Calculated properties

compound; space group; system; method; remark; Griffith fracture toughness K_Ic (min. over crack front orientations) [MPa m^0.5]; Griffith K_Ic for the toughest crack-front direction [MPa m^0.5]
SiO₂; No. 152; (112̄0) cleavage, α-quartz structure; r²SCAN; "this method missed its lab check; may depend on the slab's thickness; the slab may have begun to change phase, so it may depend on the thickness; the clean faces are a reconstruction, which may need heat to form; leaves out plastic flow and lattice trapping"; 0.482; 0.551